Q: What does r2SCAN give for CoSn4 [Ccce, orthorhombic] (remark: the magnetic order is undecided)?
A: The largest atomic moment is 0.50 μB, the magnetisation is 0.00 T, the size of the spin polarisation at Fermi level is 0.00 % and the lead of parallel spins over the best other order is -2 meV per magnetic atom.

Q: What does AFQMC on cohesion (with the RPA's size correction) give for MgB4 [Pnma]?
A: The cohesive energy by AFQMC is 5.25 eV per atom and the share of the cohesive energy that comes from correlation is 28 %.

Q: What does r2SCAN give for the point defect V_S^{0} in AlAsS3Zn3 [R3m, rhombohedral]?
A: The change of the net moment by a vacancy is 0.00 μB.

Task: estimate the r²SCAN+rVV10 result for HfTi3N4 [Cmmm].
Answer: shear modulus 194 GPa and Young's modulus 475 GPa

Q: What does r²SCAN+U give for In3O6V [R-3, rhombohedral]?
A: The density is 6.58 g/cm³ and the energy above competing phases is 31 meV/atom.

Task: estimate the HSE06 result for Y2(CN2)3 (yttrium cyanamide) [R-3c, rhombohedral].
Answer: calculated least direct gap 5.33 eV

Task: estimate the HSE06 result for BiSe2 (bismuth diselenide) [C2/m, monoclinic].
Answer: calculated least direct gap 1.22 eV

Q: What does RPA, on RPBE's structures give for the (010) surface of CuGeP3Si [Cm, monoclinic] (sites: 1)?
A: The adsorption energy of CO in the RPA is -0.36 eV.

Task: estimate the r²SCAN+rVV10 result for KIn2Sb2 [P63/mmc] (remark: with most of the surface rearranged).
Answer: mean surface energy of the equilibrium shape 0.38 J/m², share of the equilibrium shape on its main form of face 51 %, flatness of the equilibrium shape 1, elongation of the equilibrium shape 1.29, sphericity of the equilibrium shape 0.96 and formation energy of a 5 nm particle -0.213 eV per atom

Q: What does HSE06 give for BFe8Ga7O48Te8 [P3, trigonal]?
A: The density is 5.99 g/cm³ and the energy above competing phases is 86 meV/atom.

Q: What does r²SCAN+rVV10 give for AuI3Rb [C2/m, monoclinic]?
A: The net moment is 0.0 μB per atom.

Task: estimate the r2SCAN result for the (112) surface of Be3Co [I4/mmm, tetragonal].
Answer: surface energy 2.6 J/m²